Q: What does r2SCAN+rVV10 give for a slab model of the monoclinic HfO2 (-111) surface (P21/c, free-standing, 2 cation layers) (with 4 × (O replaced by 2 F) on each face per 44 Å² cell) (remark: not checked against measurements; it may have no barrier to the lower form; only metastable)?
A: The mean bond length of F bound to 3 cations (inside the film) is 2.33 Å and the mean Bader charge of F bound to 3 cations (inside the film) is -0.80 e.

Q: What does r2SCAN+rVV10 give for a slab model of the monoclinic ZrO2 (-111) surface (P21/c, free-standing, 5 cation layers) (with 4 × (O replaced by 2 F) on each face per 44 Å² cell) (remark: not checked against measurements)?
A: The mean bond length of F bound to 3 cations (inside the film) is 2.31 Å and the mean Bader charge of F bound to 3 cations (inside the film) is -0.80 e.

Task: estimate the r2SCAN+rVV10 result for a vacuum-separated Hf0.5Zr0.5O2 (001) slab containing 6 cation planes and constructed from the tetragonal structure (space group P42/nmc) (indexed on a 3.6 × 3.6 × 5.2 Å cell, Hf and Zr in alternate planes, with 2 HF taken up on each face per 26 Å² cell) (remark: not checked against measurements; it may have no barrier to the lower form; only metastable).
Answer: mean bond length of F bound to 3 cations (inside the film) 2.26 Å and mean Bader charge of F bound to 3 cations (inside the film) -0.81 e